Calculated properties

Within r²SCAN, interstitial Rb in a-SiN:H with 20 at.% H (charge state +1, averaged over the lowest-energy site in each cell) (remark: this method missed its lab check; the glass is a bond-switching model; the guest binds to a flaw of the glass in some cells) is found to have a shortest Rb–X distance (X = any atom) of 2.58 angstrom. Within r²SCAN, interstitial Rb in amorphous InGaZnO₄ (charge state +1, averaged over the lowest-energy site in each cell) (remark: this method missed its lab check; a learned potential made the glass) is found to have a shortest Rb–X distance (X = any atom) of 2.58 angstrom.